DFT (r2SCAN) predicts that Tc₂AcNaO₈ (space group No. 82) has a hole mass (in the ab plane) of 9.7 m_e.
r²SCAN+rVV10 gives In₂ZnPo₄ (space group No. 82) a mean Bader basin volume (Zn) of 19.2 Å³, a mean Bader basin volume (In) of 27.1 Å³ and a mean Bader basin volume (Po) of 44.7 Å³.
r²SCAN+U shifted to the HSE06 gap gives Cs2VO(P2O7) (space group Pnma) a refractive index at long wavelengths of 1.61, an electronic permittivity of 2.59, a refractive index at 589 nm of 1.62, a birefringence at long wavelengths of 0.084, a birefringence at 589 nm of 0.089 and a Abbe number of 57.
DFT (r2SCAN) gives NiLa₃ (space group No. 62) a shear modulus of 11.9 GPa, a Young's modulus of 30.8 GPa, a Poisson ratio of 0.29, a density of 6.47 g/cm³, a hydrostatic bulk modulus of 23.3 GPa and a universal anisotropy index of 0.72.
DFT (r2SCAN) gives AgInGa2 (space group P21/m) a resistivity times mean free path along worst axis of 12.0 ×10⁻¹⁶ Ω m².
DFT (r2SCAN) gives SnRh₂Sb (space group No. 26) a plasma frequency of 3.51 eV, a rms Fermi velocity of 7.20 ×10⁵ m/s, a resistivity times mean free path of 29.4 ×10⁻¹⁶ Ω m², a lowest plasma frequency of 2.65 eV, a highest plasma frequency of 4.69 eV and a resistivity times mean free path along best axis of 16.7 ×10⁻¹⁶ Ω m².
DFT (r2SCAN) gives Ru₃UTl₂O₁₂ (space group No. 1) a mean Bader charge (Tl) of 0.96 e, a mean Bader charge (U) of 3.02 e, a mean Bader charge (Ru) of 2.20 e and a mean Bader charge (O) of -0.96 e.
DFT (r2SCAN) gives Ga₃Zn₃Hf₂ (space group No. 47) (remark: metallic, and in good metals electrons carry most of the heat) a bulk over shear modulus of 1.49, a longitudinal sound speed of 4.77 km/s, a transverse sound speed of 2.84 km/s, a mean sound speed of 3.14 km/s, a Debye temperature of 371 K and a minimum lattice thermal conductivity of 0.91 W/(m K).
DFT (r2SCAN) predicts that ScZnAl2 (space group P4/mmm) (remark: metallic, and in good metals electrons carry most of the heat) has an electronic thermal conductivity by Wiedemann Franz at 300 K of 97 W/(m K), a bulk over shear modulus of 1.19, a longitudinal sound speed of 6.88 km/s, a transverse sound speed of 4.33 km/s, a mean sound speed of 4.76 km/s, a Debye temperature of 554 K and a minimum lattice thermal conductivity of 1.3 W/(m K).
DFT (r2SCAN) gives Co₂CaAsP (space group No. 107) an electrons per atom (filled shells, P 3p) of 3.9 and a band centre from the Fermi level (filled shells, P 3p) of -4.80 eV.
r²SCAN+U predicts that Mn₅As₃O₁₂Cl (space group No. 176) has a quadrupole coupling size (Cl) of 25.1 MHz and a highest NQR line (Cl) of 12.5 MHz.
DFT (r2SCAN) gives TbSmCF₂ (space group No. 156) an electron mass (in the ab plane) of 0.48 m_e and an electron mass (along c) of 0.84 m_e.
DFT (r2SCAN) gives AlPdNi₄P (space group No. 123) a reflectance (450 nm) of 56 %, a reflectance (550 nm) of 59 %, a reflectance (633 nm) of 65 % and a reflectance (650 nm) of 65 %.
r²SCAN+rVV10 predicts that BaMgSb2 (space group I4/mmm) has an elastic constant (C11) of 84.3 GPa, an elastic constant (C12) of 20.1 GPa, an elastic constant (C13) of 21.1 GPa, an elastic constant (C33) of 59.5 GPa, an elastic constant (C44) of 27.8 GPa and an elastic constant (C66) of 32.5 GPa.
DFT (r2SCAN) predicts that In₂Ag₂Pd₂ZrMg (space group No. 115) has a unscreened plasma energy of free electrons of 4.18 eV, a least unscreened plasma energy over polarisations of 3.70 eV, a lowest plasmon of 11.87 eV, a plasmonic quality −ε1/ε2 at 633 nm of 0.21, a sunlight absorbed by an opaque piece of 43 % and a daylight through a 10 nm film of 33 %.
DFT (r2SCAN) gives Bi₂Sc₆As (space group No. 189) a bulk modulus of 78 GPa.